HSE06-D3(BJ) on r2SCAN+rVV10 geometries gives bilayer GaS, parallel, AbbA/AbbA stacking (with +4% biaxial strain applied, stacking notation starts at the bottom, capitals mark anions) (remark: not checked against measurements; sensitive to the layer spacing, which this method didn't relax) a relative energy with respect to AbbA BccB stacking of 105.48 meV per unit cell.

PBEsol at r2SCAN's lattice gives La on Hf's site next to N on O's site in HfO2 in Pca21 (charge +2, at a 3-fold site of O, C1 symmetry) a mean separation of the defect's nitrogen atom from 2 neighbouring oxygen atoms of 1.456 Å.

HSE06 predicts that C on O's site next to Mg on Hf's site in HfZrO4 in Pc (an ordered alloy, in its lowest form at each charge) (remark: the supercell may bias an open shell's anisotropy; not checked against measurements) has an E_f(strained) − E_f(unstrained) for q = -1 at EF = E_VBM, hydrostatic ΔV/V0 = -1.5% of 113 meV, an E_f(strained) − E_f(unstrained) for q = -1 at EF = E_VBM, hydrostatic ΔV/V0 = +1.5% of -122 meV, a strain-induced shift in formation energy under -2% in-plane biaxial strain on (001), q = -1, EF = E_VBM of -54 meV, a strain-induced shift in formation energy for charge state q = -1 with EF at the valence band maximum, uniaxial stress along [100], ε = -1% of -71 meV and a strain-induced shift in formation energy for charge state q = -1 with EF at the valence band maximum, uniaxial stress along [100], ε = +1% of 55 meV.

r2SCAN on HSE06 geometries gives the H–Ca complex (H_{i}–Ca_{Y}) in cubic O3Y2 in Ia-3, cubic (charge -1, spin 1/2, on the Y site with 6 O at a mean 2.28 Å, about C1 symmetry, nucleus: Y with 6 O at 2.24 to 2.33 Å and 1 H at 2.32 Å, 2.32 Å from the atom with the most spin) (remark: this charge is never the stable one) a Voronoi atomic spin population ρ of -0.005 electrons.